HSE06 gives a sheet of SnGeBi4Te8 a computed band gap of 0.98 eV. rVV10 gives Sr2TiSnO6 in Fm-3m, No. 225 a computed band gap of 3.08 eV.